DFT results

TaW₂Mo₅ (#139)
functional: HSE06
DOS near E_F (about ±0.4 eV): 0.381 states/eV per atom

PbSnSSe(11-20) surface (#160), 8.4 Å film
functional: PBEsol
remark: doubtful: the cells may differ in a second way, such as a distortion that only some of them made, so their differences needn't come from the stated change
surface energy σ: 0.31 J/m2

FrScSe₂(11-20) surface (#194), 4.0 Å film
functional: PBEsol
calculated smallest direct gap: 2.332 eV

Sc4IrCoNi2 (R-3m), (11-20) surface, 4.4 Å film
functional: r²SCAN
DOS near E_F (about ±0.2 eV): 0.762 states/eV per atom

ZrSnTe₄, atomically thin sheet
functional: HSE12s
calculated bandgap: 0.00 eV

CdSnPAs (I212121), Si substituting for As, 1 in 10
functional: HSE06
remark: doubtful
ΔE_sub: 1.86 eV

Ca2MgPAs (Cmc21), neutral P vacancy, 30-atom cell, from the pure elements
functional: HSE06
remark: doubtful: it includes the strain energy of another functional's geometry
E_form: 4.02 eV

ZrReSe4, In substituting for Re in a sheet, 1 in 6
functional: PBEsol
work function φ: 5.32 eV